| Formula | Space group | System | Functional | Result | measured |
|---|---|---|---|---|---|
| indium selenide (InSe₃) | P1 | freestanding sheet, 2 layers | PBEsol+D3(BJ) | calculated smallest direct gap 0.723 eV | - |
| Cs₂F₅KOZr | I4mm | neutral Hᵢ center, 30-atom cell | r²SCAN | net spin moment of the cell 0.998 μB; largest spin moment on one atom 0.642 μB | - |
| Fe-Co-Ni compound Fe₅CoNi₄ | P4/mmm | (110) surface, 3.5 Å film | HSE06 | calculated band gap 0.00 eV | - |
| zircon lutetium orthovanadate | - | - | DD-RSH-CAM | median energy of the optical transitions 10.58 eV | - |
| scandium tantalum niobium oxide (Sc₂TaNbO₈) | C2 | neutral V_Sc center (site 1 of 2), 24-atom cell | HSE06 | calculated widest gap near the Fermi level 2.203 eV; calculated gap between filled and empty levels 1.454 eV; net spin moment of the cell 3 μB; largest spin moment on one atom 0.717 μB | - |
| wurtzite-stannite copper cadmium germanium sulfide | Pmn2₁ | - | r²SCAN+D3(BJ)-ATM | calculated widest gap near the Fermi level 0.861 eV; calculated gap between filled and empty levels 0.861 eV | band gap 2.05 eV (orthorhombic) |
| zirconium tantalum cobalt silicide (ZrTaCoSi₂) | I4̄m2 | Zn_Co center, 1 in 5 | PBEsol+DMFT | largest lasting moment of a d shell in the paramagnet 0.600 μB; largest instantaneous moment of a d shell 1.522 μB | - |
| barium vanadium sulfide (BaVS₃) | C222₁ | (110) surface, 17.2 Å film | PBEsol+DMFT | largest lasting moment of a d shell in the paramagnet 1.006 μB; largest instantaneous moment of a d shell 1.887 μB; mass enhancement of the quasiparticles 2.995 | - |